Calculated properties

compound	case	functional	remark	result
step Mo(CH₂CHCH₂)* + H* ⟶ CH₃CHCH₂* + Mo* on the Mo(110) slab	-	r²SCAN+rVV10//rev-vdW-DF2	this method puts whole depositions too far uphill	energy of reaction with all species adsorbed separately 0.64 eV
the reaction Mo(NH)F2* → Mo(NH)F* + F* on Mo/N-terminated β-Mo2N(001)	-	r²SCAN+rVV10//rev-vdW-DF2	this method puts whole depositions too far uphill	energy of reaction with all species adsorbed separately -0.06 eV
amorphous SiO2 with 4.1 OH per nm²	reaction O-H* + O-Si(SiCl3)Cl2* → (O)2Si(SiCl3)Cl* + HCl (later ligand exchange; following O-H* + Si2Cl6 → O-Si(SiCl3)Cl2* + HCl; the grafted Si is bonded to one O of the surface; SiCl3 = trichlorosilyl), 1.45 nm² cell	r²SCAN+rVV10	not checked against measurements; one patch of a glass that a learned potential made	best-site reaction energy, products separated 0.93 eV
bare θ-TaN(0001), ending in Ta	etch step HBr(g) → Br (on 3 Ta) + H (on 3 Ta) (HBr breaking its H-Br bond), 0.89 nm² cell	RPBE//r²SCAN+rVV10	not checked against measurements; its electronic state is in doubt; the surface is metastable, as it has a lower form	reaction energy from the separated reactants to the product -3.24 eV
reaction COH* → CO* + H* on Ru/Si-terminated CsCl-type RuSi(110)	-	optB88-vdW//rev-vdW-DF2	not checked against measurements	energy of reaction with all species adsorbed separately -1.30 eV
clean (110) surface of tungsten	reaction Mo(CO)6 → Mo(CO)5* + CO* at a full inhibitor layer of benzotriazole (bound by benzotriazole → C6H5N3*; 2.0 per nm²), less one molecule per cell,, 1.48 nm² cell	optB88-vdW//r²SCAN+rVV10	not checked against measurements; other bonds change too	ΔE, separated reactants → adsorbed products -4.84 eV
amorphous HfO₂ with 6.7 OH/nm²	reaction O-H* + HfCp2Cl2 → O-Hf(C5H5)2Cl* + HCl (HfCp2Cl2 = dichlorobis(cyclopentadienyl)hafnium) at a full inhibitor layer of bis(dimethylamino)dimethylsilane (bound by SiMe2(NMe2)2 + H* → SiC4H12N* + C2H7N; 1.7 per nm²), less one molecule per cell,, 1.19 nm² cell	optB88-vdW//r²SCAN+rVV10	not checked against measurements; one patch of a glass that a learned potential made	reaction energy including product desorption, relative to the separated reactants -0.25 eV
CH₃CH(CH₃)N* → CH₃C(CH₃)N* + H* on the Al-terminated θ-CuAl₂(001) surface	-	optB88-vdW//rev-vdW-DF2	not checked against measurements	energy of reaction with all species adsorbed separately 0.78 eV
a-Si₃N₄ surface bearing 4.3 NH₂ groups and 4.3 NH groups per nm²	reaction N-H* + Si2Cl6 → N-Si(SiCl3)Cl2* + HCl, 1.16 nm² cell	HSE06-D3(BJ)//r²SCAN+rVV10	not checked against measurements; its edge-sharing tetrahedra may be unusually reactive; one patch of a glass that a learned potential made; the adsorbed by-product has given its proton to another atom; the slab has a lower form	ΔE, separated reactants → adsorbed products -1.52 eV; energy cost of desorbing the volatile by-product 0.93 eV
amorphous Al₂O₃ with 7.2 OH/nm²	reaction O-H* + Mo(NMe2)4 → O-Mo(NMe2)3* + HNMe2 (Mo(NMe2)4 = tetrakis(dimethylamido)molybdenum) at a full inhibitor layer of bis(dimethylamino)dimethylsilane (bound by SiMe2(NMe2)2 + H* → SiC4H12N* + C2H7N; 1.8 per nm²), 1.11 nm² cell	rev-vdW-DF2//r²SCAN+rVV10	not checked against measurements; one patch of a glass that a learned potential made; the slab has a lower form	reaction energy including product desorption, relative to the separated reactants 0.60 eV
cyclo[C(CHC)CHCHCHCHCH]* + O* → cyclo[C(CHC)CHCCHCHCH]* + OH* on Ru(0001)	-	r²SCAN+rVV10//rev-vdW-DF2	not checked against measurements	energy of reaction with all species adsorbed separately 1.09 eV
SiBr₃N(CH₃)₂* → SiBr₂N(CH₃)₂* + Br* on Si-terminated TiSi(210) (b < c < a)	-	RPBE//rev-vdW-DF2	not checked against measurements	energy of reaction with all species adsorbed separately -1.31 eV
the reaction CH3C(C)O* → CH3CO* + C* on Rh(111)	-	rev-vdW-DF2	not checked against measurements	energy of reaction with all species adsorbed separately -0.11 eV
silicon (100) surface, 2×1 dimer reconstruction, with one hydrogen atom on each dimer atom	reaction Si-H* + B2H6 → Si-B2H5* + H2, 1.18 nm² cell	optB88-vdW//r²SCAN+rVV10	not checked against measurements; other bonds change too; the gaseous product is hardly bound there	ΔE, separated reactants → adsorbed products 1.05 eV
clean (111) surface of copper	reaction [C4H9S]* + Ru(dmbd)(CO)3 → [C4H9S]Ru(dmbd)(CO)2* + CO (Ru(dmbd)(CO)3 = tricarbonyl(2,3-dimethylbutadiene)ruthenium) at a full inhibitor layer of butanethiol (bound by BuSH → C4H9S* + ½ H2; 6.1 per nm²), less one molecule per cell,, 1.48 nm² cell	optB88-vdW//r²SCAN+rVV10	not checked against measurements; a spectator ligand has slipped on or left its metal	ΔE, separated reactants → adsorbed products 2.61 eV; reaction energy including product desorption, relative to the separated reactants 2.34 eV
the reaction cyclo[CH(SiI)CHCHCHCH]* → (Cp)* + SiI* on Si-terminated MnP-type RhSi(011) (axes b < a < c)	-	rev-vdW-DF2	not checked against measurements	energy of reaction with all species adsorbed separately 0.67 eV